Computed values

We ran r²SCAN (CP2K, on a learned potential's structure, mesh ang: 28, transmission mesh ang: 130) on a Σ5 twist (100) grain boundary in Cu with C in hole 2 and found that its area-specific resistance (ASR) is 0.564 fΩ m².

When the Σ17(410) CSL boundary of Cu is calculated with LDA (SIESTA, on a learned potential's structure, basis: double-ζ polarised, grid ry: 400, mesh ang: 28, reach ang: 10, transmission mesh ang: 130), the area-specific resistance (ASR) is 0.129 fΩ m².

We ran LDA (CP2K, on a learned potential's structure) on the Σ3 twist (110) copper grain boundary with O substituting for Cu at the site of small atomic volume and found that its area-specific resistance (ASR) is 0.578 fΩ m².

We ran LDA (CP2K, on a learned potential's structure, grid ry: 600, mesh ang: 28, transmission mesh ang: 130) on the Ru (10-11) GB + C interstitial (site #1) and found that its area-specific resistance (ASR) is 0.637 fΩ m².

We ran LDA (SIESTA, on a learned potential's structure, basis: double-ζ polarised, mesh ang: 28, transmission mesh ang: 130) on the S-doped Cu Σ19(331) grain boundary (interstitial site 1) and found that its area-specific resistance (ASR) is 0.866 fΩ m².

When a (10-11) grain boundary in Ru with O for its roomy atom is calculated with LDA (CP2K, on a learned potential's structure, grid ry: 600, mesh ang: 28, transmission mesh ang: 130), the area-specific resistance (ASR) is 1.038 fΩ m².

When the C-doped Mo Σ13(134) GB (interstitial site 1) is calculated with r²SCAN (CP2K, on a learned potential's structure, transmission mesh ang: 130), the area-specific resistance (ASR) is 0.801 fΩ m².

When a (10-12) grain boundary in Ru with S in hole 1 and O in hole 3 is calculated with r²SCAN (our DFT code, on a learned potential's structure, cutoff ev: 500, mesh ang: 28, transmission mesh ang: 130), the area-specific resistance (ASR) is 0.918 fΩ m².